DFT results

compound, symmetry, case, functional, surface energy γ [J/m2]
Ga₄Mo, Im3̄m, "(110)-oriented surface, same facet, different termination", r2SCAN, 1.5
CuNiSb₂, P3̄m1, "(0001)-oriented surface, spin-restricted", PBE, 0.8
PtLa₂CaGe₂, Pnma, (001)-oriented surface, r2SCAN, 0.8
Ga₂Os, Fddd, (101)-oriented surface, r²SCAN+rVV10, 2.1
Th₂BaAs₃, P3̄m1, (011̄3)-oriented surface, r2SCAN, 0.8
InPd₂Ba₂, C2/c, (110)-oriented surface, r2SCAN, 0.6
SnRhCuS₄, Imma, (100)-oriented surface, r2SCAN, 0.8
CsMo2As2, I4/mmm, (001) surface, r²SCAN+rVV10, 0.5